DFT results

DFT (LDA) run on NbMoSe4 [P-6m2], substitutional tungsten on the molybdenum site, 1 in 4 finished: DOS within ~0.4 eV of EF = 0.405 states/eV per atom
optB88-vdW run on Pt2Si [P31m], neutral platinum on the silicon site (site 2 of 2), 27-atom cell finished: DOS within ~0.4 eV of EF = 0.420 states/eV per atom
DFT-PBEsol run on Ba2ZrNbO6 [P4/mmm], substitutional chlorine on the oxygen site (next to 2 Zr), 16.7% Cl finished: DOS within ~0.4 eV of EF = 0.345 states/eV per atom
DFT-PBE run on WN [P63/mmc], (10-10) face, 7.3 Å film finished: DOS within ~0.4 eV of EF = 0.436 states/eV per atom
DFT-PBE run on CdSn5O6 [Pmm2] (remark: doubtful) finished: DOS within ~0.4 eV of EF = 0.104 states/eV per atom
r²SCAN+rVV10 run on HfMoSe3Te [P3m1] finished: DOS within ~0.4 eV of EF = 0.317 states/eV per atom
DFT-PBEsol run on NbS2, substitutional tellurium on the sulfur site in a sheet, 1 in 24 finished: DOS within ~0.4 eV of EF = 0.477 states/eV per atom
GFN1-xTB (tight binding) run on Si3C [P-4m2], substitutional arsenic on the silicon site (next to 2 C), under +1.2% of biaxial strain in the (001) plane, 1 in 24 finished: DOS within ~0.4 eV of EF = 0.130 states/eV per atom
DFT-PBEsol run on GaAlNAs [R3m], neutral As vacancy, 28-atom cell finished: DOS within ~0.4 eV of EF = 0.137 states/eV per atom
DFT-PBEsol run on TiNbC2 [P4/mmm] finished: DOS within ~0.4 eV of EF = 0.314 states/eV per atom
DFT-PBE run on ordered Hf0.75Ti0.25Si0.5Ge0.5 [Fmmm] finished: DOS within ~0.4 eV of EF = 0.540 states/eV per atom, mixing enthalpy with respect to Pmmm Ti2SiGe and Pmmm Hf2SiGe = 15.74 meV per atom
DFT-PBEsol run on SnSb2S2Te2 [R-3m] (remark: doubtful: the average over energy may be far from the value at the Fermi level itself, and can even change the other way) finished: DOS within ~0.4 eV of EF = 0.331 states/eV per atom
DFT-PBEsol run on Mo4AlS8 [I-4m2], substitutional antimony on the sulfur site (3-fold site), 1 in 16 finished: DOS within ~0.4 eV of EF = 0.467 states/eV per atom
revPBE run on Si7CGe6 [Cm], substitutional gallium on the silicon site (site 3 of 7), 7.14% Ga finished: DOS within ~0.4 eV of EF = 0.132 states/eV per atom
DFT (r2SCAN) run on Ti2C [Fd-3m], neutral C vacancy, 24-atom cell finished: DOS within ~0.4 eV of EF = 0.673 states/eV per atom
PBE+D3(BJ) run on SnGe3 [R3m], B substituting for Ge (next to 1 Ge and 3 Sn), 1 in 21 finished: DOS within ~0.4 eV of EF = 0.124 states/eV per atom
DFT-PBE run on epsilon-Ti2N [P42/mnm], neutral interstitial nitrogen, 24-atom cell finished: DOS within ~0.4 eV of EF = 0.482 states/eV per atom
DFT-PBEsol run on CuAl2-type CrSb2 [I4/mcm], neutral antimony monovacancy, 24-atom cell finished: DOS within ~0.4 eV of EF = 0.741 states/eV per atom, degree of spin polarisation around EF = 15.20 %, net spin magnetic moment per cell = 16.16 μ_B, highest spin magnetic moment among all atomic sites = 2.210 μ_B
AM05 run on Ge3C [P3m1], neutral germanium monovacancy (site 4 of 6), 32-atom cell (remark: doubtful) finished: DOS within ~0.4 eV of EF = 0.188 states/eV per atom
DFT (r2SCAN) run on Hf5CN4 [I4/m] finished: DOS within ~0.4 eV of EF = 0.264 states/eV per atom
DFT-PBE run on KFe2S3 [Cmcm] (remark: doubtful) finished: DOS within ~0.4 eV of EF = 0.596 states/eV per atom
DFT (LDA) run on r-TiAl2 finished: DOS within ~0.4 eV of EF = 0.439 states/eV per atom
revTPSS run on TaWMo2Si8 [Pmmm] finished: DOS within ~0.4 eV of EF = 0.214 states/eV per atom
DFT-PBEsol run on NiCu2 [Immm], neutral copper monovacancy, 27-atom cell finished: DOS within ~0.4 eV of EF = 0.933 states/eV per atom